ζ′-Au₅Sn by DFT (PBEsol) (remark: doubtful: two programs disagree under PBEsol) → real refractive index (193 nm) 1.588
TiV3O8 [Pm], +3.6% shear strain between [100] and [010] by DFT (PBEsol) → magnetic moment 0.25 μ_B/atom
MgGeTl2In2O8 [Cm] by SevenNet-0 (machine-learned potential) → volume 14.9 Å³ per atom
rhombohedral Ir₄Mg₃V [R-3m, #166] by SevenNet-0 (machine-learned potential) → bulk modulus B0 207 GPa